{"compound": "Fe₈Si", "space_group": "I4/mmm", "system": "(310)-oriented surface", "method": "r²SCAN", "surface formation energy [J/m^2]": 2.35}
{"compound": "Ir₃Ni₂Sr", "space_group": "P6/mmm", "method": "GGA-PBEsol", "bulk modulus [GPa]": 201}
{"compound": "PbHgRh₃S₂", "space_group": "R3̄m", "method": "Meep, on r2SCAN", "polarization extinction ratio (PER) of the wire grid at 365 nm [dB]": 24.8, "transmittance of the wire-grid polariser at a wavelength of 365 nm [%]": 66}
{"compound": "Bi₃Ca₅O", "space_group": "I4/mcm", "method": "HSE", "mean atomic volume [Å3/atom]": 28.7}
{"compound": "Bi₃CuTi₅", "space_group": "P6₃/mcm", "system": "(101̄0)-oriented surface", "method": "r²SCAN", "electron work function [eV]": 4.19}
{"compound": "In₂Se", "space_group": "P3̄m1", "method": "anisotropic Eliashberg theory in r2SCAN", "anisotropic Migdal–Eliashberg critical temperature T_c (r²SCAN, SOC-corrected where applicable) [K]": 2.4}
{"compound": "ordered Mg₀.₄Cd₀.₂Zn₀.₄Se", "space_group": "Imm2", "method": "derived from AMSET without the carriers' screening of phonons (r2SCAN's bands fitted to HSE06's, with spin-orbit coupling), and from the phonons' Boltzmann equation (r2SCAN+rVV10)", "figure of merit zT at 900 K and optimal electron doping, with κ_l scaled from its 300 K value": 0.189}
{"compound": "Ba₃NaO", "space_group": "Amm2", "method": "r²SCAN", "ρ [g/cm3]": 3.17, "formation energy with respect to competing phases [meV atom⁻¹]": 55, "E_coh per atom [eV atom⁻¹]": 3.09, "DOS at E_F [per eV per atom]": 0.67}